CsRbIn2O2 (Cm, no. 8) by DFT-HSE06 → E_form -1.0 eV/atom
Ba2SrMnReO8 (R3m) by DFT-r2SCAN → net magnetic moment μ 0.3 μB per atom
Al4CS4 (Cmc21) by DFT-PBEsol → E_form -0.8 eV/atom
SiSSe (Ima2), +2% biaxial strain in the (010) plane by PET-OMAD-S+D3(BJ) (machine-learned potential) (remark: doubtful: it relaxed to a cell whose proportions differ from the given one's by over 8%; without LO-TO splitting) → maximum zone-center phonon frequency (no LO-TO splitting) 564 cm⁻¹